Simulation summary

Q: What does optB88-vdW//r2SCAN+rVV10 give for the reaction Ru(tmm)(CO)3 → Ru(tmm)(CO)2* + CO* (Ru(tmm)(CO)3 = tricarbonyl(trimethylenemethane)ruthenium) on W (110), bare (1.13 nm² cell) (remark: r2SCAN+rVV10 missed its lab check on barriers)?
A: The TS energy relative to separated reactants is -4.55 eV.

Q: What does r2SCAN on r2SCAN+rVV10 geometries give for the reaction Si-O + HF → Si-F + H-O of one molecule with one Si-O bond in densified amorphous SiO2 (at one 1.63 Å bond picked as typical, with the attacked Si bonded to 4 O, and the leaving O to 2 Si at an angle of 148° to the bond) (remark: barely checked against measurements; the glass is a bond-switching model; probably about 0.2 eV too low, to judge by coupled cluster on molecules)?
A: The transition-state energy relative to the gas-phase molecule and pristine glass is 1.21 eV and the E_a (from the molecule's lowest state next to the bond) is 0.39 eV.